B2 Ni1 Ti2 (space group P4/mbm), palladium-on-nickel substitution (PdNi), 1 in 8 / optB88-vdW / density of electronic states g(E) within roughly 0.4 eV on either side of the Fermi level: 0.632 states/eV per atom
1T-PdTe₂, nickel-on-palladium substitution (NiPd), 1 in 9 / HSE06 hybrid DFT / density of electronic states g(E) within roughly 0.4 eV on either side of the Fermi level: 0.362 states/eV per atom
BaAgNiF6 (space group C2) / MS0 / max. atomic spin moment m_s: 1.391 Bohr magnetons
CrB-type VB, (1 0 0) slab, 4.5 Å film / DFT-LDA / work function: 4.39 eV
marcasite-type OsTe₂, (1 0 0) slab, 21.1 Å film / HISS / theoretical bandgap: 0.00 eV
Mo3 S4 Te4 W1 (space group Pmm2), neutral molybdenum vacancy (VMo) (next to 2 S and 4 Te), 24-atom cell, from the pure elements / rVV10 / formation energy E_f: 3.32 eV
BaCu2Te2 (space group Pnma), (010) surface, 8.8 Å film / DFT-LDA / electron affinity χ: 2.66 eV
I2 O2 Sr2 Zn1 (space group I4/mmm) / r²SCAN+D3(BJ) / theoretical bandgap: 2.06 eV
Nb2 Ru3 Ti1 (space group P4/mmm), (1 0 1) slab, 11.6 Å film / OFR2 / work function: 4.12 eV
Al3 Fe4 Ge1 (space group P4/mmm), lead-on-aluminum substitution (PbAl) (site 2 of 2), 1 in 12 / r2SCAN meta-GGA (remark: doubtful: it relaxed to a cell whose proportions differ from the given one's by over 8%) / density of electronic states g(E) within roughly 0.4 eV on either side of the Fermi level: 0.651 states/eV per atom / electron spin polarization in an energy window around E_F: -35.68 % / total magnetization of the cell: 19.52 Bohr magnetons / max. atomic spin moment m_s: 2.631 Bohr magnetons
CoPdGe2Si2 (space group R3m), In substituting for Si (4-fold site), 1 in 8 / HSE06 hybrid DFT / density of electronic states g(E) within roughly 0.4 eV on either side of the Fermi level: 0.221 states/eV per atom
Ga2 Ni1 V1 (space group P4/mmm), (1 1 0) slab, 3.8 Å film / r2SCAN meta-GGA / surface formation energy: 1.56 J/m²
Sb1 Sc1 Y1 (space group P4/nmm) / MS-PBEl (remark: doubtful: it includes the strain energy of another functional's geometry) / formation energy per atom: -0.92 eV per atom
IrNi2 (space group I4/mmm), (001) surface, 15.4 Å film / HSE12 (remark: doubtful: it includes the strain energy of another functional's geometry) / surface formation energy: 2.29 J/m²
Hf2Zr3Se7Te3 (space group P1), P substituting for Se (site 4 of 7), 1 in 14 / r2SCAN meta-GGA (remark: doubtful: it includes the strain energy of another functional's geometry) / energy of substitution: 1.76 eV
TiPd2Zn (space group I4/mmm) / r²SCAN+D3(BJ) (remark: doubtful: the average over energy may be far from the value at the Fermi level itself, and can even change the other way) / density of electronic states g(E) within roughly 0.4 eV on either side of the Fermi level: 0.701 states/eV per atom
Pt1 Ru5 (space group P6̄m2), (112̄0) slab, 8.1 Å film / r2SCAN meta-GGA / mean distance to the closest neighbouring atom: 2.556 Å / distance between the top and bottom atomic planes of the slab: 6.768 Å / smallest interatomic separation: 2.494 Å
CaMgTi2O6 (space group Pmn21) / r2SCAN meta-GGA / reciprocal of the direction-averaged inverse hole effective mass: 0.883 m0
Ag2CdSnSe4 (space group Pm), neutral Sn-on-Cd antisite, 32-atom cell / r2SCAN meta-GGA / theoretical largest eigenvalue gap in the neighborhood of the Fermi level: 0.836 eV / theoretical energy of the lowest unoccupied state relative to the highest occupied state: 0.836 eV
K3NbO2S2 (space group Fmm2) / DFT (PBEsol) / electron effective mass: 1.16 m0
Mg1 Mo1 Se4 (space group P2/c) / TPSS (remark: doubtful: it includes the strain energy of another functional's geometry) / formation energy per atom: -0.47 eV per atom
Ca4 Mo1 O16 Se1 W2 (space group P2) / PET-OMat-S (machine-learned potential) / volume per atom: 13.4 Å³ per atom
K4NaAt5 (space group R-3m), (11-20) surface, 7.5 Å film / HSEsol / ionization energy: 5.62 eV
Al1 Fe3 (space group Immm) / PBEsol+SOC / density of electronic states g(E) within roughly 0.4 eV on either side of the Fermi level: 1.045 states/eV per atom / max. atomic spin moment m_s: 2.305 Bohr magnetons / largest absolute orbital contribution to an atom's magnetic moment: 0.059 Bohr magnetons [expt.: Al1 Fe3 (phase not stated): ordered moment 2.18 μB (for Fe, 0 K, site D)]
Ir3 Ru1 (space group P4/mmm), (1 1 0) slab, 9.5 Å film / DFT (PBEsol) (remark: doubtful) / density of electronic states g(E) within roughly 0.2 eV on either side of the Fermi level: 0.988 states/eV per atom
S4 Sn1 Te1 (space group Pmn2₁), freestanding sheet, 4 layers / TPSS / reciprocal of the direction-averaged inverse hole effective mass: 0.562 m0
C1 Si1 V3 (space group Cmcm), (1 1 0) slab, 5.8 Å film / r2SCAN meta-GGA / density of electronic states g(E) within roughly 0.2 eV on either side of the Fermi level: 0.841 states/eV per atom
In3 N1 P1 Sb1 (space group Cm), neutral indium vacancy (VIn) (site 6 of 6), 36-atom cell, from the pure elements / HSE06 hybrid DFT (remark: doubtful: it includes the strain energy of another functional's geometry) / formation energy E_f: 3.58 eV
SnGe3 (space group Cmcm), (001) surface, 6.3 Å film, hydrogen-capped / HSE06 hybrid DFT (remark: doubtful: it includes the strain energy of another functional's geometry) / E_surf with the bulk solid and H₂ molecules as reference states: 0.311 J/m²
Cu2 Pd4 Ti1 Y1 (space group Pmm2) / HSE06 hybrid DFT / density of electronic states g(E) within roughly 0.4 eV on either side of the Fermi level: 0.422 states/eV per atom / energy of mixing ΔE_mix (reference states: YTiPd₆ and YTiCu₆, both in space group Pmm2): -63.31 meV per atom
Al1 Pd3 (space group I4/mcm) / HSE06 hybrid DFT (remark: doubtful: it includes the strain energy of another functional's geometry) / formation energy per atom: -0.80 eV per atom
B2 Ir1 La1 Ru1 (space group I4̄m2), (1 0 0) slab, 7.8 Å film / HSE06 hybrid DFT / work function: 4.14 eV